Computed values

r²SCAN+rVV10 gives AlHMe2 adsorbed on α-quartz SiO2(0001) with 9.7 geminal silanols per nm² (coverage 0.70 per nm², intact) a minimum Al-O distance between adsorbate Al and surface O of 1.97 Å, a largest Al-H bond length change upon adsorption of 0.048 Å and a largest Al-C bond length change upon adsorption of 0.020 Å.
HSE06 on r²SCAN geometries predicts that a Zn atom (bonded to 4 O; 3.29 Å from the defect) at an O vacancy holding one H (charge -1; as H on metal; the missing O was bonded to 1 In, 1 Ga and 1 Zn; nearest metals Ga at 1.8 Å, Zn at 2.1 Å, In at 2.6 Å, Zn at 2.7 Å and Zn at 3.3 Å) in amorphous InGaZnO4 (remark: such values missed their lab check; a learned potential made the glass; it may ionize in a larger cell; metals trap two of the electrons, and in HSE06 such forms are almost never as stable as charge +1; includes a lasting rearrangement of the glass) has a zinc-67 quadrupolar coupling C_Q of 44.7 MHz.